Calculated properties

Compound, Symmetry, Method, Remark, Mixing energy relative to AlN and AlAs in the Fm-3m structure [meV atom⁻¹]
tetragonal Al2AsN, #123, vdW-DF-cx, doubtful: it includes the strain energy of another functional's geometry, 810.3